Q: What does r²SCAN ΔSCF on r²SCAN+rVV10 geometries give for a surface Cu atom (bonded to H and 2 O; 0.6 Å below the adsorbate-free surface's top heavy atom) beside reacted SiH4 (split into SiH3 (on Cu and O) and H (on Cu)) on clean (111) surface of Cu2O (adsorption density 0.81 nm⁻²) (remark: its lab check passed, but had no case like this; another termination may be more stable; the surface is metastable, as it has a lower form; includes a rearrangement of the slab; other products may be lower; less sure for a transition metal in a compound)?
A: The XPS chemical shift of Cu 2p3/2 from the substrate component is 0.14 eV, the ΔBE_initial(Cu 2p3/2) vs. substrate peak is -0.14 eV and the final-state term of ΔEB(Cu 2p3/2) relative to the substrate peak is 0.28 eV.

Q: What does r²SCAN on HSE06 geometries give for Zr on Ga's site in zinc-blende GaAs (space group F-43m) (charge 0, spin 1/2, about D2 symmetry, nucleus: As with 3 Ga at 2.44 to 2.45 Å and 1 Zr at 2.61 Å, 2.61 Å from the atom with the most spin, mean of 4 alike) (remark: another electronic state than HSE06's)?
A: The eQV_zz/h at the ⁷⁵As nucleus is -107 MHz and the site spin magnetisation (Voronoi-cell integration) is 0.016 electrons.